Simulation summary

compound & space group & case & theory & remark & result \\
\hline
Ti2WMoS8 & Pmm2 & neutral Mo-on-Ti antisite (site 1 of 2), 24-atom cell, from the pure elements & r²SCAN+D3(BJ) & - & energy of formation 0.83 eV \\
breyite (CaSiO$_{3}$) & P$\bar{1}$ & zirconium-on-calcium substitution (Zr$_{Ca}$) (site 2 of 3), 1 of 6 replaced & HSE06 & - & calculated largest eigenvalue gap in the neighborhood of the Fermi level 5.382 eV; calculated energy gap between occupied and unoccupied states 0.777 eV; total magnetic moment per cell 2 μB; largest atomic spin magnetic moment 1.292 μB \\
LaSbO4 & I41/a & - & SevenNet-0 (machine-learned potential) & - & stiffness matrix element C44 27.21 GPa; highest Γ-point phonon frequency of the simulation cell 689.9 1/cm; ν$_{VRH}$ 0.373; longitudinal wave velocity of the polycrystalline aggregate 5.029 km s⁻¹; transverse wave speed c$_{T}$ in a polycrystalline solid 2.265 km s⁻¹; Debye temperature from elastic wave velocities 310.1 K \\
GaBaLiP$_{2}$ & C2/m & - & r2SCAN & - & hole conductivity effective mass (directional harmonic mean) 0.356 m₀ \\
VTi$_{7}$Si$_{8}$ & Pmmm & - & r2SCAN & - & lattice parameter a 4.152 Å; lattice parameter b 7.192 Å; c-axis lattice parameter 7.587 Å \\
RhLuLiSb & Imm2 & - & SevenNet-0 (machine-learned potential) & - & arithmetic mean of the Voigt and Reuss shear moduli 20.86 GPa; E$_{Hill}$ 58.98 GPa; stiffness matrix element C11 162.8 GPa; stiffness matrix element C12 68.68 GPa; stiffness matrix element C13 110.4 GPa; stiffness matrix element C33 121.1 GPa \\
Ga$_{2}$BN$_{3}$ & Imm2 & (100) face, 7.4 Å thick film & r²SCAN+rVV10 & doubtful: it includes the strain energy of another functional's geometry & surface energy γ 1.83 J/m^2 \\
Zn$_{7}$HgSe$_{8}$ & Pm & - & PBE0 & - & calculated largest eigenvalue gap in the neighborhood of the Fermi level 2.357 eV; calculated energy gap between occupied and unoccupied states 2.357 eV \\
Mg3ScZr2 & C2/m & neutral Sc-on-Zr antisite (next to 5 Mg, 1 Sc and 6 Zr), 36-atom cell, from the pure elements & MS-B86bl & doubtful: it includes the strain energy of another functional's geometry & energy of formation -0.01 eV \\
RuTi$_{3}$Zr$_{2}$N$_{6}$ & C2/m & - & r²SCAN+D3(BJ) & - & formation energy -1.56 eV/atom \\
Ca3LaNi8 & R3m & neutral Ca vacancy (next to 3 Ca, 1 La and 12 Ni), 36-atom cell & optPBE-vdW & - & DOS within ~0.4 eV of E$_{F}$ 0.801 states/eV per atom \\
TiCo2Si & Fm-3m & (110) surface, 6.0 Å film & PBEsol & - & surface energy γ 2.10 J/m^2 \\
TaIrCo4 & F-43m & neutral Ta vacancy, 24-atom cell, from the pure elements & HSE06 & doubtful: it includes the strain energy of another functional's geometry & energy of formation 1.99 eV \\
Li & - & thin film exposing the (0001) face, around 15 Å in thickness & LDA & - & calculated E$_{g}$ 0.00 eV \\
Cu$_{6}$ZrHf & R$\bar{3}$ & (11$\bar{2}$0) face, 3.7 Å thick film & r2SCAN & - & surface energy γ 2.00 J/m^2 \\
Pt$_{4}$TiS$_{3}$Se$_{7}$ & P3m1 & iodine-on-sulfur substitution (I$_{S}$) (site 1 of 3), 1 of 9 replaced & r2SCAN & doubtful: it includes the strain energy of another functional's geometry & substitution energy 0.73 eV \\
CuV$_{3}$ & Pm$\bar{3}$n & neutral antisite vanadium on the copper sublattice, V-rich environment, 32 atoms per supercell & r2SCAN & doubtful & energy of formation -0.24 eV \\
tetragonal HfSrO$_{3}$ & I4/mcm & - & r2SCAN & - & lattice parameter a 5.733 Å; c-axis lattice parameter 8.268 Å \\
V2CrS6 & C2/m & sheet, 2 layers & LDA & doubtful: the cells may differ in a second way, such as a distortion that only some of them made, so their differences needn't come from the stated change & magnetic moment 0.20 μ_B/atom \\
Mg$_{4}$Te$_{3}$S & Cm & - & evGW@r²SCAN & - & calculated E$_{g}$ 3.60 eV \\
In$_{4}$CuPd & I422 & neutral copper vacancy defect (Vac$_{Cu}$), supercell size: 24 atoms & mBEEF & - & DOS within ~0.4 eV of E$_{F}$ 0.400 states/eV per atom \\
Ga$_{4}$CuY$_{5}$ & P4/mmm & (101) face, 6.8 Å thick film & r2SCAN & - & surface energy γ 1.29 J/m^2 \\
HfZr7Si8 & Cm & - & PBEsol & - & V/N 17.2 Å^3/atom \\
Zn$_{3}$Zr$_{3}$N & Fd$\bar{3}$m & titanium-on-zirconium substitution (Ti$_{Zr}$), 1 of 12 replaced & WC & - & DOS within ~0.4 eV of E$_{F}$ 0.670 states/eV per atom \\